| crystal | symmetry | method | arithmetic mean of the Voigt and Reuss shear moduli [GPa] | E$_{Hill}$ [GPa] | elastic tensor component C$_{11}$ [GPa] | elastic tensor component C$_{12}$ [GPa] | elastic tensor component C$_{13}$ [GPa] |
|---|---|---|---|---|---|---|---|
| Mg$_{3}$BeS$_{2}$Se$_{2}$ | R3m, #160 | r²SCAN | 22.36 | 59.72 | 94.08 | 43.09 | 38.45 |